Q: What does r2SCAN meta-GGA give for an O atom (bonded to 3 In and 1 Ga; 2.55 Å from the defect) at an O vacancy holding two H (charge +2; as one H on metal and a hydroxyl; the missing O was bonded to 2 In, 1 Ga and 1 Zn; nearest metals Ga at 1.9 Å, Zn at 2.4 Å, In at 2.7 Å, In at 3.0 Å and In at 3.7 Å) in amorphous phase of In-Ga-Zn-O with 3:2:1 cation stoichiometry (remark: not checked against measurements; a learned potential made the glass; without the cell's charged background, about 0.2 eV higher per unit of positive charge; with the core hole its sign may differ)?
A: The initial-state ΔBE(O 1s) vs. the O mean in the defect-free film is 0.34 eV and the initial-state contribution to the O 1s binding energy shift, referenced to the same atom with no defect present is 0.17 eV.

Q: What does r2SCAN meta-GGA give for an O atom (bonded to 3 In and 1 Zn; 3.42 Å from the defect) at an O vacancy holding one H (charge -1; as H on metal; the missing O was bonded to 3 In and 1 Zn; nearest metals In at 1.9 Å, Zn at 2.3 Å, In at 2.3 Å, In at 2.5 Å and In at 3.7 Å) in amorphous phase of In-Ga-Zn-O with 5:1:3 cation stoichiometry (remark: not checked against measurements; a learned potential made the glass; it may ionize in a larger cell; metals trap two of the electrons, and in HSE06 such forms are almost never as stable as charge +1; without the cell's charged background, about 0.2 eV higher per unit of positive charge; with the core hole its sign may differ)?
A: The initial-state ΔBE(O 1s) vs. the O mean in the defect-free film is 0.16 eV and the initial-state contribution to the O 1s binding energy shift, referenced to the same atom with no defect present is -0.03 eV.

Q: What does r2SCAN meta-GGA give for an O atom (bonded to 1 In, 1 Ga and 1 Zn; to 1 Ga and 2 Zn without the defect; 2.87 Å from the defect) at an O vacancy (charge +2; the missing O was bonded to 2 In and 2 Zn; nearest metals In at 2.0 Å, In at 2.2 Å, Zn at 2.7 Å, Zn at 3.2 Å and Zn at 3.7 Å) in amorphous In-Ga-Zn oxide (In:Ga:Zn = 1:3:2) (remark: not checked against measurements; a learned potential made the glass; without the cell's charged background, about 0.2 eV higher per unit of positive charge; with the core hole its sign may differ)?
A: The initial-state ΔBE(O 1s) vs. the O mean in the defect-free film is -0.18 eV and the initial-state contribution to the O 1s binding energy shift, referenced to the same atom with no defect present is -0.14 eV.

Task: estimate the r2SCAN meta-GGA result for an O atom (bonded to 3 In and 1 Zn; 3.31 Å from the defect) at an O vacancy (charge 0; the missing O was bonded to 3 In and 1 Ga; nearest metals In at 1.7 Å, Ga at 1.7 Å, In at 2.6 Å, In at 2.8 Å and In at 3.5 Å) in amorphous phase of In-Ga-Zn-O with 3:1:1 cation stoichiometry (remark: not checked against measurements; a learned potential made the glass; with the core hole its sign may differ).
Answer: initial-state ΔBE(O 1s) vs. the O mean in the defect-free film -0.24 eV and initial-state contribution to the O 1s binding energy shift, referenced to the same atom with no defect present -0.21 eV

Task: estimate the r2SCAN meta-GGA result for an O atom (bonded to 2 In, 1 Ga and 1 Zn; 2.94 Å from the defect) at an O vacancy holding two H (charge +2; as one H on metal and a hydroxyl; the missing O was bonded to 2 In and 2 Zn; nearest metals In at 1.9 Å, In at 2.1 Å, Zn at 2.4 Å, Zn at 3.1 Å and Ga at 3.6 Å) in low-density amorphous structure of InGaZnO4 at 5.53 grams per cubic centimetre (remark: not checked against measurements; a learned potential made the glass; without the cell's charged background, about 0.2 eV higher per unit of positive charge; with the core hole its sign may differ).
Answer: initial-state ΔBE(O 1s) vs. the O mean in the defect-free film 0.75 eV and initial-state contribution to the O 1s binding energy shift, referenced to the same atom with no defect present 0.35 eV

Task: estimate the r2SCAN meta-GGA result for an O atom (bonded to 3 Ga; 3.63 Å from the defect) at an O vacancy (charge +2; the missing O was bonded to 3 In and 1 Ga; nearest metals Ga at 2.1 Å, In at 2.4 Å, In at 2.6 Å, Ga at 3.2 Å and In at 3.3 Å) in amorphous In-Ga oxide (In:Ga = 2:1) (remark: not checked against measurements; a learned potential made the glass; without the cell's charged background, about 0.2 eV higher per unit of positive charge; with the core hole its sign may differ).
Answer: initial-state ΔBE(O 1s) vs. the O mean in the defect-free film 0.52 eV and initial-state contribution to the O 1s binding energy shift, referenced to the same atom with no defect present -0.14 eV

Q: What does r2SCAN meta-GGA give for an O atom (bonded to 1 Ga and 2 Zn; 2.16 Å from the defect) at interstitial H (charge -1; as a hydroxyl; nearest metals Ga at 2.5 Å, Ga at 2.6 Å, Zn at 2.7 Å, Zn at 2.7 Å and Zn at 3.0 Å) in amorphous In-Ga-Zn oxide (In:Ga:Zn = 2:1:2) (remark: not checked against measurements; a learned potential made the glass; it may ionize in a larger cell; metals trap two of the electrons, and in HSE06 such forms are almost never as stable as charge +1; includes a lasting rearrangement of the glass; without the cell's charged background, about 0.2 eV higher per unit of positive charge; with the core hole its sign may differ)?
A: The initial-state ΔBE(O 1s) vs. the O mean in the defect-free film is 0.06 eV and the initial-state contribution to the O 1s binding energy shift, referenced to the same atom with no defect present is 0.21 eV.

Task: estimate the r2SCAN meta-GGA result for an O atom (bonded to 2 In and 2 Ga; 3.34 Å from the defect) at an O vacancy (charge 0; the missing O was bonded to 3 In and 1 Ga; nearest metals Ga at 1.8 Å, In at 1.8 Å, In at 2.2 Å, In at 2.5 Å and Ga at 3.3 Å) in amorphous In-Ga oxide (In:Ga = 1:1) (remark: not checked against measurements; a learned potential made the glass; with the core hole its sign may differ).
Answer: initial-state ΔBE(O 1s) vs. the O mean in the defect-free film -0.35 eV and initial-state contribution to the O 1s binding energy shift, referenced to the same atom with no defect present -0.14 eV

Q: What does r2SCAN meta-GGA give for an O atom (bonded to 1 Ga and 2 Zn; 3.12 Å from the defect) at an O vacancy holding one H (charge +1; as H on metal; the missing O was bonded to 1 In, 1 Ga and 2 Zn; nearest metals Zn at 1.6 Å, In at 2.0 Å, Ga at 2.5 Å, Zn at 3.1 Å and Zn at 3.3 Å) in amorphous phase of In-Ga-Zn-O with 1:1:2 cation stoichiometry (remark: not checked against measurements; a learned potential made the glass; includes a lasting rearrangement of the glass; without the cell's charged background, about 0.2 eV higher per unit of positive charge; with the core hole its sign may differ)?
A: The initial-state ΔBE(O 1s) vs. the O mean in the defect-free film is -0.49 eV and the initial-state contribution to the O 1s binding energy shift, referenced to the same atom with no defect present is 0.18 eV.

Q: What does r2SCAN meta-GGA give for an O atom (bonded to 1 In and 3 Zn; 3.72 Å from the defect) at an O vacancy holding two H (charge +2; as one H on metal and a hydroxyl; the missing O was bonded to 1 In and 2 Zn; nearest metals Zn at 1.9 Å, In at 2.2 Å, Zn at 2.4 Å, In at 3.1 Å and Zn at 3.6 Å) in amorphous phase of In-Ga-Zn-O with 2:1:3 cation stoichiometry (remark: not checked against measurements; a learned potential made the glass; without the cell's charged background, about 0.2 eV higher per unit of positive charge; with the core hole its sign may differ)?
A: The initial-state ΔBE(O 1s) vs. the O mean in the defect-free film is 0.20 eV and the initial-state contribution to the O 1s binding energy shift, referenced to the same atom with no defect present is 0.10 eV.

Task: estimate the r2SCAN meta-GGA result for an O atom (bonded to 1 In and 3 Zn; 2.94 Å from the defect) at an O vacancy (charge 0; the missing O was bonded to 2 In and 2 Zn; nearest metals In at 2.0 Å, Zn at 2.0 Å, Zn at 2.1 Å, In at 2.4 Å and Zn at 3.4 Å) in amorphous In-Zn-O with In:Zn = 1:2 (remark: not checked against measurements; a learned potential made the glass; it may ionize in a larger cell; with the core hole its sign may differ).
Answer: initial-state ΔBE(O 1s) vs. the O mean in the defect-free film 0.54 eV and initial-state contribution to the O 1s binding energy shift, referenced to the same atom with no defect present 0.12 eV

Q: What does r2SCAN meta-GGA give for an O atom (neighbours In at 2.10 Å (which has 5 O), In at 2.25 Å (6 O), In at 2.25 Å (6 O), In at 2.30 Å (6 O)) in In2O3 (amorphous) (pristine structure from quench run 1) (remark: not checked against measurements; a learned potential made the glass)?
A: The initial-state ΔBE(O 1s) vs. the O mean in the defect-free film is 0.03 eV.

Task: estimate the r2SCAN meta-GGA result for an O atom (bonded to 2 In and 1 Zn; to 3 In and 1 Zn without the defect; 3.34 Å from the defect) at an O vacancy (charge 0; the missing O was bonded to 3 In and 1 Zn; nearest metals In at 1.9 Å, In at 2.0 Å, In at 2.4 Å, Zn at 2.7 Å and Ga at 3.6 Å) in amorphous phase of In-Ga-Zn-O with 4:1:1 cation stoichiometry (remark: not checked against measurements; a learned potential made the glass; it may ionize in a larger cell; with the core hole its sign may differ).
Answer: initial-state ΔBE(O 1s) vs. the O mean in the defect-free film -0.02 eV and initial-state contribution to the O 1s binding energy shift, referenced to the same atom with no defect present -0.25 eV

Q: What does r2SCAN meta-GGA give for an O atom (bonded to 1 In, 2 Ga and 1 Zn; 2.63 Å from the defect) at interstitial H (charge -1; as H on metal; nearest metals Zn at 1.7 Å, Ga at 1.8 Å, In at 2.6 Å, Ga at 3.2 Å and Zn at 3.2 Å) in amorphous phase of In-Ga-Zn-O with 3:1:2 cation stoichiometry (remark: not checked against measurements; a learned potential made the glass; usually not the lowest form at this charge; without the cell's charged background, about 0.2 eV higher per unit of positive charge; with the core hole its sign may differ)?
A: The initial-state ΔBE(O 1s) vs. the O mean in the defect-free film is -0.75 eV and the initial-state contribution to the O 1s binding energy shift, referenced to the same atom with no defect present is -0.20 eV.

Q: What does r2SCAN meta-GGA give for an O atom (bonded to 3 In and 1 Ga; 3.95 Å from the defect) at interstitial H (charge -1; as a hydroxyl; nearest metals Zn at 2.6 Å, In at 2.6 Å, In at 2.7 Å, Ga at 2.8 Å and Ga at 3.1 Å) in amorphous phase of In-Ga-Zn-O with 4:2:3 cation stoichiometry (remark: not checked against measurements; a learned potential made the glass; it may ionize in a larger cell; metals trap two of the electrons, and in HSE06 such forms are almost never as stable as charge +1; without the cell's charged background, about 0.2 eV higher per unit of positive charge; with the core hole its sign may differ)?
A: The initial-state ΔBE(O 1s) vs. the O mean in the defect-free film is -0.21 eV and the initial-state contribution to the O 1s binding energy shift, referenced to the same atom with no defect present is -0.03 eV.

Task: estimate the r2SCAN meta-GGA result for an O atom (bonded to 4 Ga; 3.49 Å from the defect) at interstitial H (charge -1; as a hydroxyl; nearest metals Ga at 2.0 Å, Ga at 2.5 Å, Ga at 2.5 Å, Ga at 3.1 Å and Ga at 3.7 Å) in Ga2O3 (amorphous) (remark: not checked against measurements; a learned potential made the glass; metals trap two of the electrons, and in HSE06 such forms are almost never as stable as charge +1; without the cell's charged background, about 0.2 eV higher per unit of positive charge; with the core hole its sign may differ).
Answer: initial-state ΔBE(O 1s) vs. the O mean in the defect-free film -0.25 eV and initial-state contribution to the O 1s binding energy shift, referenced to the same atom with no defect present -0.45 eV

Task: estimate the r2SCAN meta-GGA result for an O atom (bonded to 4 Zn; 3.17 Å from the defect) at an O vacancy holding one H (charge +1; as H on metal; the missing O was bonded to 1 In, 1 Ga and 2 Zn; nearest metals Ga at 1.9 Å, Zn at 2.0 Å, Zn at 2.4 Å, In at 2.8 Å and Zn at 3.6 Å) in amorphous In-Ga-Zn oxide (In:Ga:Zn = 1:3:6) (remark: not checked against measurements; a learned potential made the glass; without the cell's charged background, about 0.2 eV higher per unit of positive charge; with the core hole its sign may differ).
Answer: initial-state ΔBE(O 1s) vs. the O mean in the defect-free film 0.15 eV and initial-state contribution to the O 1s binding energy shift, referenced to the same atom with no defect present 0.18 eV

Task: estimate the r2SCAN meta-GGA result for an O atom (bonded to 2 Ga and 1 Zn; 3.42 Å from the defect) at interstitial H (charge -1; as H on metal; nearest metals Ga at 1.7 Å, Ga at 1.8 Å, Ga at 3.2 Å, Ga at 3.3 Å and Ga at 3.6 Å) in amorphous Ga-Zn oxide (Ga:Zn = 2:1) (remark: not checked against measurements; a learned potential made the glass; usually not the lowest form at this charge; includes a lasting rearrangement of the glass; without the cell's charged background, about 0.2 eV higher per unit of positive charge; with the core hole its sign may differ).
Answer: initial-state ΔBE(O 1s) vs. the O mean in the defect-free film -0.07 eV and initial-state contribution to the O 1s binding energy shift, referenced to the same atom with no defect present -0.12 eV

Task: estimate the r2SCAN meta-GGA result for an O atom (bonded to 4 Zn; 3.39 Å from the defect) at an O vacancy (charge +2; the missing O was bonded to 2 In and 2 Zn; nearest metals In at 2.1 Å, Zn at 2.6 Å, Zn at 2.6 Å, In at 2.7 Å and Zn at 3.2 Å) in amorphous In-Zn oxide (In:Zn = 1:3) (remark: not checked against measurements; a learned potential made the glass; includes a lasting rearrangement of the glass; without the cell's charged background, about 0.2 eV higher per unit of positive charge; with the core hole its sign may differ).
Answer: initial-state ΔBE(O 1s) vs. the O mean in the defect-free film 0.01 eV and initial-state contribution to the O 1s binding energy shift, referenced to the same atom with no defect present 0.31 eV

Task: estimate the r2SCAN meta-GGA result for an O atom (neighbours Ga at 1.83 Å (which has 3 O), Ga at 1.90 Å (4 O), Zn at 2.04 Å (4 O); 2.46 Å from the defect) at an O vacancy holding two H (charge 0; as two H on metals; the missing O was bonded to 1 In, 2 Ga and 1 Zn; nearest metals Ga at 1.8 Å, Ga at 2.1 Å, In at 2.1 Å, Zn at 2.6 Å and Zn at 3.6 Å) in amorphous phase of In-Ga-Zn-O with 1:2:1 cation stoichiometry (remark: not checked against measurements; a learned potential made the glass; with the core hole its sign may differ).
Answer: initial-state ΔBE(O 1s) vs. the O mean in the defect-free film -0.45 eV and initial-state contribution to the O 1s binding energy shift, referenced to the same atom with no defect present 0.49 eV

Task: estimate the r2SCAN meta-GGA result for an O atom (bonded to 1 In and 3 Zn; 3.05 Å from the defect) at interstitial H (charge -1; as a hydroxyl; nearest metals In at 2.5 Å, Zn at 2.7 Å, Zn at 2.7 Å, Zn at 2.7 Å and Zn at 2.7 Å) in amorphous phase of In-Ga-Zn-O with 1:1:4 cation stoichiometry (remark: not checked against measurements; a learned potential made the glass; metals trap two of the electrons, and in HSE06 such forms are almost never as stable as charge +1; includes a lasting rearrangement of the glass; without the cell's charged background, about 0.2 eV higher per unit of positive charge; with the core hole its sign may differ).
Answer: initial-state ΔBE(O 1s) vs. the O mean in the defect-free film -0.01 eV and initial-state contribution to the O 1s binding energy shift, referenced to the same atom with no defect present 0.05 eV

Task: estimate the r2SCAN meta-GGA result for an O atom (neighbours Ga at 1.78 Å (which has 4 O), Ga at 1.82 Å (3 O); 3.84 Å from the defect) at an O vacancy holding one H (charge -1; as H on metal; the missing O was bonded to 2 Ga and 2 Zn; nearest metals Zn at 1.9 Å, Ga at 2.1 Å, Ga at 2.1 Å, Zn at 2.2 Å and Zn at 3.2 Å) in amorphous Ga-Zn oxide (Ga:Zn = 1:1) (remark: not checked against measurements; a learned potential made the glass; metals trap two of the electrons, and in HSE06 such forms are almost never as stable as charge +1; without the cell's charged background, about 0.2 eV higher per unit of positive charge; with the core hole its sign may differ).
Answer: initial-state ΔBE(O 1s) vs. the O mean in the defect-free film -1.18 eV and initial-state contribution to the O 1s binding energy shift, referenced to the same atom with no defect present -1.56 eV

Q: What does r2SCAN meta-GGA give for an O atom (bonded to 3 Ga; 3.27 Å from the defect) at an O vacancy (charge 0; the missing O was bonded to 3 Ga; nearest metals Ga at 1.6 Å, Ga at 1.6 Å, Ga at 2.3 Å, Ga at 3.3 Å and Ga at 3.7 Å) in amorphous Ga-Zn-O with Ga:Zn = 5:1 (remark: not checked against measurements; a learned potential made the glass; with the core hole its sign may differ)?
A: The initial-state ΔBE(O 1s) vs. the O mean in the defect-free film is 0.31 eV and the initial-state contribution to the O 1s binding energy shift, referenced to the same atom with no defect present is -0.06 eV.

Task: estimate the r2SCAN meta-GGA result for an O atom (bonded to 3 In and 1 Zn; 3.63 Å from the defect) at an O vacancy holding two H (charge +2; as one H on metal and a hydroxyl; the missing O was bonded to 4 In and 1 Zn; nearest metals Zn at 2.0 Å, In at 2.3 Å, In at 2.6 Å, In at 2.7 Å and In at 2.8 Å) in amorphous In-Zn-O with In:Zn = 5:1 (remark: not checked against measurements; a learned potential made the glass; without the cell's charged background, about 0.2 eV higher per unit of positive charge; with the core hole its sign may differ).
Answer: initial-state ΔBE(O 1s) vs. the O mean in the defect-free film -0.21 eV and initial-state contribution to the O 1s binding energy shift, referenced to the same atom with no defect present 0.14 eV